Q: What does r2SCAN+rVV10 give for the etch step (*O)SiF3 + HCl(g) → *OH + SiClF3(g) (HCl breaking the last Si-O back bond; once the site has reacted with 2 HF) on α-quartz SiO2(10-10) at 7.6 vicinal silanol groups/nm² (1.31 nm² cell)?
A: The length of the newly formed O–H bond in the product is 0.97 Å.